Computed values

When Co<sub>2</sub>IrPd (space group R-3m) is calculated with r²SCAN, the N(E<sub>F</sub>) including spin-orbit coupling is 1.03 per eV per atom.

We ran r²SCAN on Np<sub>3</sub>ZrP<sub>4</sub> (space group Cmmm) and found that its N(E<sub>F</sub>) including spin-orbit coupling is 0.51 per eV per atom.

When BaLaSb (space group I4/mmm) is calculated with r²SCAN+rVV10, the N(E<sub>F</sub>) including spin-orbit coupling is 0.89 per eV per atom.

When Sc<sub>5</sub>ZnSn<sub>3</sub> (space group P6<sub>3</sub>/mcm) is calculated with r²SCAN, the N(E<sub>F</sub>) including spin-orbit coupling is 0.72 per eV per atom.

When Hf<sub>3</sub>CoIn (space group P2<sub>1</sub>/m) is calculated with r²SCAN, the N(E<sub>F</sub>) including spin-orbit coupling is 0.69 per eV per atom.

We ran r²SCAN on ZnIn<sub>2</sub>GaSn<sub>2</sub> (space group Ibam) and found that its N(E<sub>F</sub>) including spin-orbit coupling is 0.44 per eV per atom.

We ran r²SCAN+rVV10 on KSn2I6 (space group C2/m) and found that its N(E<sub>F</sub>) including spin-orbit coupling is 0.14 per eV per atom.

We ran r²SCAN on La2RhSn8 (space group P4/mmm) and found that its N(E<sub>F</sub>) including spin-orbit coupling is 0.34 per eV per atom.

We ran r²SCAN on Y<sub>2</sub>Ir<sub>3</sub>Cu (space group R-3m) and found that its N(E<sub>F</sub>) including spin-orbit coupling is 0.76 per eV per atom and its cohesive energy with SOC is 5.93 eV atom⁻¹.

When Sc<sub>2</sub>AuSe (space group R-3m) is calculated with r²SCAN, the N(E<sub>F</sub>) including spin-orbit coupling is 0.51 per eV per atom.

We ran r²SCAN on HoIr<sub>3</sub>B<sub>2</sub> (space group P6/mmm) and found that its N(E<sub>F</sub>) including spin-orbit coupling is 0.31 per eV per atom.

We ran r²SCAN+rVV10 on Cs<sub>2</sub>LiYbI<sub>6</sub> (space group Fm-3m) and found that its N(E<sub>F</sub>) including spin-orbit coupling is 0.74 per eV per atom.

When filled skutterudite Co<sub>4</sub>GaSb<sub>12</sub> is calculated with r²SCAN, the N(E<sub>F</sub>) including spin-orbit coupling is 0.37 per eV per atom.

When Ta4ZnGa (space group P4/mcc) is calculated with r²SCAN, the N(E<sub>F</sub>) including spin-orbit coupling is 0.59 per eV per atom.

When B2 TmAu is calculated with r²SCAN, the N(E<sub>F</sub>) including spin-orbit coupling is 0.46 per eV per atom.

When Ni₂SmSb₂ (space group P4/nmm) is calculated with r²SCAN, the N(E<sub>F</sub>) including spin-orbit coupling is 0.39 per eV per atom.

We ran r²SCAN+rVV10 on Li<sub>2</sub>CeThTe<sub>4</sub> (space group P2/m) and found that its N(E<sub>F</sub>) including spin-orbit coupling is 0.56 per eV per atom.

When TaNbZn<sub>2</sub> (space group P4/mmm) is calculated with r²SCAN, the N(E<sub>F</sub>) including spin-orbit coupling is 0.42 per eV per atom and the cohesive energy with SOC is 4.28 eV atom⁻¹.

We ran r²SCAN on Hf2MoSb (space group P4/mmm) and found that its N(E<sub>F</sub>) including spin-orbit coupling is 0.57 per eV per atom.

When LaPt<sub>3</sub>B (space group P4mm) is calculated with r²SCAN, the N(E<sub>F</sub>) including spin-orbit coupling is 0.12 per eV per atom and the cohesive energy with SOC is 6.03 eV atom⁻¹.

When Sc<sub>3</sub>Ir<sub>2</sub>CuAl<sub>3</sub> (space group P-62m) is calculated with r²SCAN, the N(E<sub>F</sub>) including spin-orbit coupling is 0.61 per eV per atom and the cohesive energy with SOC is 5.19 eV atom⁻¹.

When VSn<sub>2</sub> (space group P6<sub>2</sub>22) is calculated with r²SCAN, the N(E<sub>F</sub>) including spin-orbit coupling is 0.72 per eV per atom.

When BaAuGa (space group P6<sub>3</sub>/mmc) is calculated with r²SCAN, the N(E<sub>F</sub>) including spin-orbit coupling is 0.53 per eV per atom.

We ran r²SCAN on NbVCoPt (space group Pmmm) and found that its N(E<sub>F</sub>) including spin-orbit coupling is 0.63 per eV per atom and its cohesive energy with SOC is 5.54 eV atom⁻¹.